{"formula": "Mg2Sn2As3P", "sg": "C2", "case": "Ge_As", "xc": "the study of a defect (r²SCAN+rVV10, against HSE06's band edges)", "defect formation energy at mid-gap under the most favorable growth conditions [eV]": 1.38}
{"formula": "SmFe2Si2", "sg": "I4/mmm", "xc": "r²SCAN", "remark": "4f moments left out", "maximum magnetic moment on an individual atom [Bohr magnetons]": 2.64, "μ_0M_s [T]": 0.73, "absolute spin polarisation at the Fermi level [%]": 16, "FM stabilisation energy against the most favourable competing order [meV per magnetic atom]": 33}